{"formula": "Fe4Zn3", "sg": "I4/mmm", "case": "(101) surface, 8.6 Å film", "xc": "HSE06", "remark": "doubtful", "WF [eV]": 3.71}
{"formula": "tetragonal AgAl₃(1 1 0) slab", "sg": "P4/nmm, #129", "case": "10.2 Å slab", "xc": "HSE06", "WF [eV]": 4.43}